When a carbon–carbon defect pair (C_{Si}–C_{Si}) in 4H-silicon carbide (4H polytype, charge +1, C1 symmetry, local vibrational mode: the 3rd highest of 5, mostly of atoms other than the defect's C and C, in a phonon gap) is calculated with DFT-r2SCAN (remark: its lab check passed, but had no case like this), the harmonic vibrational wavenumber is 709 cm-1 and the harmonic LVM frequency ω of the doubly ¹³C-labeled defect (both ¹²C replaced) is 708 cm-1.
When a beryllium–calcium defect pair (Be_{Ga}–Ca_{Ga}) in beta-gallium oxide [C2/m] (charge -1, spin 1/2, on the Ga site with 4 O at a mean 1.84 Å and the Ga site with 6 O at a mean 2.00 Å, about C1 symmetry, nucleus: Ga with 6 O at 1.92 to 2.06 Å, 2.06 Å from the atom with the most spin) is calculated with DD-PBE0 on HSE06 geometries (remark: the isotropic part lacks core polarization), the ⁶⁹Ga isotropic hyperfine coupling is -47.6 MHz and the dipolar hyperfine coupling T(⁶⁹Ga) (A∥ = A_iso + 2T) is 0.43 MHz.
We ran DFT-r2SCAN on Cd on Zr's site in HfZrO4 [P-1] (an ordered alloy) and found that its number of unpaired electrons (q = -1) is 1 and its number of unpaired electrons (q = -2) is 0.0.
When a Hf atom (bonded to 4 N, and to N of the surface) of intact adsorbed Hf(NEtMe)4 on bare TiN(100) (coverage 0.56 per nm²) is calculated with r2SCAN on r2SCAN+rVV10 geometries, the Hf Bader charge (ground state) is 2.31 e, the Bader charge of Hf with the core hole (hole charge included) is 2.08 e and the Bader electrons gained by the adsorbate upon core-hole creation (overestimates the charge transfer) is 1.01.
When one extra Co atom in carbon-doped silicon oxide (SiCOH) with a 1:3 methyl-to-Si ratio (net charge 0, mean of the cells) is calculated with DFT-r2SCAN (remark: the glass is a bond-switching model; an electronic state is unsure), the Bader net charge qB of Co at the top of the migration barrier is 0.39 e, the total magnetisation at the diffusion saddle point is 2.3 Bohr magnetons, the dNN(Co) at the migration transition state is 1.82 Å and the glass strain energy at the top of the migration barrier is 2.42 eV.
When the first TS in the Zr-O bond-breaking reaction of HF2⁻(aq) with the ZrO2 model cluster Zr(OH)3-OZr(OH)3 (no further explicit waters, etchant at 1 mol/L, a path on which the metal first binds the new group; at this point: Zr-F forms and H transfer) is calculated with ωB97M-V/SMD//B3LYP-D4, the Zr–O(leaving group) Wiberg bond index is 0.91, the charge of the central Zr in Knizia's intrinsic atomic orbital scheme is 1.79 e, the IAO partial charge of the leaving oxygen atom is -0.85 e and the bond order (Wiberg) of the nascent Zr–F bond is 0.05.
When gaseous HfCp(NH2)3 (name: triamido(cyclopentadienyl)hafnium) is calculated with G0W0@ωB97X-D3(BJ)//ωB97X-D3(BJ) (remark: not checked against measurements), the ionisation energy of occupied level 7, counted from the highest, degenerate levels grouped is 13.2 eV, the ionisation energy of occupied level 8, counted from the highest, degenerate levels grouped is 13.8 eV, the ionisation energy of occupied level 9, counted from the highest, degenerate levels grouped is 13.8 eV, the ionisation energy of occupied level 10, counted from the highest, degenerate levels grouped is 15.4 eV, the ionisation energy of occupied level 11, counted from the highest, degenerate levels grouped is 17.6 eV and the ionisation energy of occupied level 12, counted from the highest, degenerate levels grouped is 18.1 eV.
When the oxidative addition Ru(CO)3(g) + H2S(g) → RuH(SH)(CO)3(g) is calculated with ωB97X-D3(BJ), the Hirshfeld atomic charge on ruthenium in reactant 1 is 0.20 e, the reacting S-H bond distance in reactant 2 is 1.34 Å, the S–H Mayer bond order in the second reactant (reacting bond) is 0.99 and the Hirshfeld charge at the S center of the second reactant is -0.13 e.
We ran DFT-r2SCAN on a Ga atom (with a share of the trapped electrons; neighbours O at 1.92, 1.94 and 2.01 Å; nearest metal Zn at 2.49 Å; 1.58 Å from the defect) at an O vacancy (charge 0; the missing O was bonded to 2 In, 1 Ga and 1 Zn; nearest metals Zn at 1.5 Å, Ga at 1.6 Å, In at 2.7 Å, In at 2.7 Å and Zn at 3.2 Å) in amorphous 2:1:2 indium-gallium-zinc oxide (remark: not checked against measurements; a learned potential made the glass; with the core hole its sign may differ) and found that its initial-state contribution to the Ga 1s binding energy shift from the average over Ga atoms in the defect-free film is 0.18 eV and its initial-state Ga 1s core-level binding energy shift relative to the same atom in the defect-free structure is 0.21 eV.
We ran rev-vdW-DF2 on the band of the C-H stretch of CH bonded to two C and W (mixed with the C-H stretch of CH bonded to two C and two W; the 3rd highest in wavenumber of 3 such; one mode per cell) at the reacting site after the step aniline → NHPh* + H* (aniline dissociates at a bond to H) on pristine W(110) slab (lateral cell size 1.1 nm²) (remark: such values missed their lab check in r2SCAN+rVV10; the product may have lower forms) and found that its ω_harm is 2978 cm-1.
We ran r2SCAN+rVV10 with HSE06 band edges on platinum at an interstitial site in 2H-molybdenum ditelluride [P63/mmc] (growth conditions chosen to minimise the dopant's formation energy, Pt chemical potential -0.57 eV referenced to the element) (remark: a lower state may be missing; the defect may not keep this charge in a larger cell; not checked against measurements) and found that its ΔEf(q = +2) with the Fermi energy at the VBM is 1.89 eV, its ΔEf(q = +1) with the Fermi energy at the VBM is 1.70 eV and its ΔEf(q = -1) with the Fermi energy at the VBM is 3.52 eV.
We ran a mean-field microkinetic model on r2SCAN+rVV10//rev-vdW-DF2 (worse than guessing on published processes) on thermal ALD of Rh on Rh(111) from Rh(C2H4)2Cp, then H2O (doses: 10 Pa for 2 s then 100 Pa for 10 s, with 5 s purges) (remark: this model missed its lab check; the model has no sink for the precursor's carbon, so any that stays limits growth; the slab's lower magnetic state isn't used; no growth of Rh, with solid C favoured; that may be false, as this functional puts deposition too far uphill; not yet steady) and found that its net areal density of Rh atoms added per cycle at 200 °C is 0.00 atoms/nm².
When centrosymmetric orthorhombic (Pbcn) HfO2 with Ga dopants on 9.38% and V dopants on 9.38% of the metal sites (zero pressure, one Hf26Ga3V3O64 SQS) is calculated with r2SCAN+rVV10, the effective coordination number of oxygen is 2.7 and the average bond length lav of O is 2.024 Å.
We ran LAK on r2SCAN+rVV10 geometries on S-site-doped 2H-WS2 (P63/mmc) with an atomic ratio I/(S + I) of 2.08% (7.7×10²⁰ cm⁻³) (bulk layered compound, periodic impurities in the neutral charge state, lattice vectors from r2SCAN+rVV10 before doping, SOC off) (remark: not checked against measurements; its carriers are neither clearly free nor bound) and found that its undoped-host energy of the conduction valley 0.25 of the way from K toward H, measured from the CBM is 0.163 eV and its shift on doping of the conduction valley located 0.25 of the way from K to H relative to the conduction band minimum is 0.117 eV.
We ran ωB97M-V//ωB97X-D3(BJ) on the gas-phase dissociative ionization e⁻ + VCl3(NEt2) → VCl2(NEt2)⁺ + Cl + 2 e⁻ (remark: not checked against measurements) and found that its 0 K thermochemical limit for the reaction is 11.15 eV.
When the reaction ZrBr4* → ZrBr4(g) at the added Zr atom (originally bonded to 6 F) on β-ZrF4(100) with one additional formula unit of ZrF4 (lateral cell area of 1.54 nm²) is calculated with HSE06-D3(BJ)//r2SCAN+rVV10 (remark: not checked against measurements; a state may be metastable), the desorption energy of the volatile etch product is 1.34 eV.
When perovskite SrZrO3 with 2 Sc for Zr and 1 O vacancy in 8 formula units (lowest arrangement found, stress-free, space group Pm, pseudocubic axes a ≤ b ≤ c, single domain at 0 K and fixed strain) is calculated with r2SCAN+rVV10 with PBEsol's Born charges and ε∞ (remark: this method missed its lab check), the orientationally averaged static dielectric constant is 29.3, the static relative permittivity along the a axis is 31.7, the static κ along the b axis is 28.2 and the static k value in the c direction is 28.0.
When H⁺ release from [Ti(NH3)(H2O)5]³⁺ to form [Ti(NH3)(OH)(H2O)4]²⁺ in aqueous solution is calculated with LC-ωPBE-D3(BJ)/SMD//B3LYP-D4 with no outer waters and a literature proton hydration energy (remark: the same calculation in ωB97M-V/SMD missed its lab check; the method's mean absolute error on like measurements is 4.1 log units), the pKa value at 25 °C is -4.4.
We ran harmonic transition-state theory on optB88-vdW//rev-vdW-DF2 on the O3* → O2* + O* step on ruthenium(10-15) carrying 2.4 preadsorbed N,N'-dimethylacetamidinate (Me-amd) ligands per nm² (1.69 nm² cell, Me-amd: N,N'-dimethylacetamidinate) (remark: the same calculation in rev-vdW-DF2 missed its lab check on clean surfaces' barriers; an adsorbed state may be short-lived; it may split as it lands; no saddle, as the path falls straight to the products; may be too fast, as any rise to the separated fragments isn't counted; a reactant or product has no intact minimum) and found that its base-10 logarithm of the per-site reverse rate constant in s⁻¹ at 300 °C and unit coverages is -12.3.
We ran DFT-HSE06 on silver substituting for gallium in zinc-blende gallium arsenide (energetically preferred configuration in each charge state) and found that its formation energy relative to the unstrained crystal at -1.5% hydrostatic volume strain, defect charge 0 is 38 meV, its formation energy relative to the unstrained crystal at +1.5% hydrostatic volume strain, defect charge 0 is -39 meV, its strain-induced change in formation energy of the defect in charge state 0, most favourable orientation, (001) biaxial strain of -2% is -92 meV, its strain-induced change in formation energy of the defect in charge state 0, most favourable orientation, (001) biaxial strain of +2% is -135 meV and its change in defect formation energy at -1% strain under uniaxial stress along [110] for charge state 0, most favorable orientation is -16 meV.
We ran rev-vdW-DF2 on the band of the antisymmetric C-H stretch of CH3 bonded to C (mixed with the antisymmetric C-H stretch of CH2 bonded to C and Zn; 3 modes per cell) at the reacting site before the step O-H* + O-ZnEt* → (O)2Zn* + C2H6 (earlier: ZnEt2 binds at O-H and loses Et as C2H6) on a-InGaZnO4 with 6.9 surface OH sites per nm² (lateral cell size 1.2 nm²) (remark: one small patch, and a learned potential made the glass) and found that its average length of the bonds undergoing the stretching vibration is 1.103 Å.
When C2H5* → CH3CH* + H*, Al/Cu-terminated θ-CuAl2(101) is calculated with harmonic transition-state theory on r2SCAN+rVV10//rev-vdW-DF2 (remark: the same calculation in rev-vdW-DF2 missed its lab check on barriers), the log10 of the forward rate coefficient in s⁻¹ at 200 °C is 0.8, the log10 of the forward rate coefficient in s⁻¹ at 300 °C is 2.9, the log10 of the forward rate coefficient in s⁻¹ at 400 °C is 4.3 and the base-10 logarithm of the per-site reverse rate constant in s⁻¹ at 300 °C and unit coverages is 6.6.
We ran r2SCAN on r2SCAN+rVV10 geometries on a surface O atom (bonded to H and 3 Hf; 1.6 Å below the adsorbate-free surface's top heavy atom) beside reacted NF3 (split into FNO (with O from the slab, with no bond to the surface) and 2 × F (on Hf)) on (-111)-oriented monoclinic HfO2 with a hydroxylated surface holding 2.3 terminal OH, 2.3 bridged OH and 2.3 H2O per square nanometre (surface coverage 0.76 nm⁻²) (remark: other products may be lower) and found that its O Bader charge (ground state) is -1.37 e and its Bader charge of O with the core hole (hole charge included) is -1.01 e.
We ran optB88-vdW//rev-vdW-DF2 on the reaction Mo(C6H6)(CO)3* → Mo(CO)3* + C6H6* on Mo(110) precovered with 11.4 H per nm² (1.75 nm² cell) (remark: the same calculation in rev-vdW-DF2 missed its lab check on clean surfaces' barriers; the surface itself rearranges; only an estimate, as no saddle converged) and found that its activation energy from the adsorbed reactant is 4.19 eV and its transition-state energy relative to the gas-phase reactant is -0.04 eV.
When a carbon–copper defect pair (C_{O}–Cu_{i}) in low quartz (silica) (energetically preferred configuration in each charge state) is calculated with DFT-HSE06 (remark: the spin is unsure; the supercell may bias an open shell's anisotropy; not checked against measurements), the ε(+1/0) − E_VBM at ΔV/V = -1.5% (hydrostatic) is 3.116 eV, the ε(+1/0) − E_VBM at ΔV/V = +1.5% (hydrostatic) is 3.061 eV, the defect level E(+1/0) − Ev, (001) biaxial strain of -2% is 3.155 eV, the defect level E(+1/0) − Ev, (001) biaxial strain of +2% is 3.018 eV, the defect level E(+1/0) − Ev in the most stable orientation, uniaxially stressed along [100] to -1% strain is 3.112 eV and the defect level E(+1/0) − Ev in the most stable orientation, uniaxially stressed along [100] to +1% strain is 3.070 eV.
When an arsenic–phosphorus defect pair (As_{N}–P_{N}) in wurtzite gallium nitride [P63mc] (charge +1, spin 1/2, about C1 symmetry, nucleus: Ga with 2 N at 1.87 Å, 1 P at 2.23 Å and 1 As at 2.30 Å, 2.3 Å from the atom with the most spin) is calculated with PBEsol on HSE06 geometries (remark: the sign means little, as η is near 1), the ⁶⁹Ga nuclear quadrupole coupling eQV_zz/h is 33.2 MHz.
When a sulfur–vacancy defect pair (S_{O}–V_{O}) in α-alumina (in the energetically most favorable arrangement on its migration route) is calculated with DD-r2SCAN (remark: a rival form or path lies close; not checked against measurements), the defect relaxation volume for q = 0 is 12.4 Å^3.
We ran HSE06-D3(BJ)//r2SCAN+rVV10 on the reaction Ga(CH3)2* + H* → GaCH3* + CH4(g) (elimination from an adsorbed fragment; the group's CH3 leaves with the other site's H, and its Ga atom bonds to that site) at neighbouring atoms of two dimers in one row (Si-Ga(CH3)2 and Si-H) on otherwise passivated Si(001)-(2×1):H surface (periodic cell with a 2.36 nm² cross section) (remark: its k-points omit Γ, so the gap may be too wide) and found that its theoretical band gap of the thin slab before the reaction step (surface states included) is 2.40 eV, its E_HOMO − E_vac of the slab before the reaction step is -5.49 eV, its slab LUMO energy relative to vacuum before the reaction step is -3.08 eV, its theoretical band gap Eg of the thin slab with surface states at the transition-state geometry is 2.20 eV, its theoretical E_gap (thin slab, incl. surface states, after reaction, any gas product removed) is 2.36 eV and its slab HOMO energy vs. vacuum after reaction (any gas-phase product removed) is -5.47 eV.
When a surface Co atom (bonded to 7 Si, and to Cl of the adsorbate; 0.4 Å below the adsorbate-free surface's top heavy atom) beside intact adsorbed WOCl4 on CoSi2(111) (bare, Si-Co-Si termination) (surface coverage 0.91 nm⁻²) is calculated with r2SCAN+rVV10 (remark: partly dissociated, with a bond stretched by over 18%; at best metastable, as a reacted form is lower), the length of the shortest cobalt–silicon bond is 2.31 Å, the max. Co-Si bond distance is 2.44 Å and the Co–Cl(ads) bond length is 2.34 Å.
When C on O's site next to Ca on Zr's site in monoclinic ZrO2 [P21/c] (charge -1, spin 1/2, on the O site with 3 Zr at a mean 2.09 Å, about C1 symmetry, nucleus: Ca with 6 O at 2.21 to 2.42 Å, part of the defect, 2.99 Å from the atom with the most spin) is calculated with DD-PBE0 on HSE06 geometries, the ⁴³Ca nuclear quadrupole coupling constant is -3.70 MHz and the integrated spin magnetization in the atom's Voronoi volume is 0.000 electrons.
We ran HSE06 on r2SCAN geometries on an O atom (bonded to 3 Ga and 1 Zn at 1.96 to 2.08 Å) in amorphous Ga-Zn-O with Ga:Zn = 5:1 (defect-free, melt-quenched sample 3) (remark: such values missed their lab check; a learned potential made the glass) and found that its nuclear quadrupole coupling constant C_Q of ¹⁷O is 1.95 MHz.
We ran LAK on r2SCAN geometries on an O atom (neighbours Ga at 1.83 Å (which has 4 O), Zn at 1.92 Å (3 O), Zn at 1.92 Å (4 O); 2.86 Å from the defect) at an O vacancy (charge 0; the missing O was bonded to 1 Ga and 2 Zn; nearest metals Ga at 1.5 Å, Zn at 1.6 Å, Zn at 1.7 Å, Zn at 3.5 Å and Zn at 3.6 Å) in amorphous Ga-Zn-O with Ga:Zn = 1:1 (remark: such values missed their lab check; a learned potential made the glass) and found that its nuclear quadrupole coupling constant C_Q of ¹⁷O is 5.18 MHz and its EFG asymmetry parameter η is 0.77.